DFT results

According to r2SCAN+rVV10, the reaction Ru(PhEt)(Et-chd·H)* + H2 → RuH(PhEt)(Et-chd·H)* + H* (with that H on an atom that held the fragment) on a-HfO2 (OH coverage 6.7 nm⁻²) after O-H(surf) + Ru(PhEt)(Et-chd)(g) → O-Ru(PhEt)(Et-chd·H)(surf) (1.19 nm² cell) (remark: not checked against measurements; one patch of a glass that a learned potential made; the precursor's own reaction is doubtful) has a reaction energy (from the separated reactants to the adsorbed products) of 1.04 eV.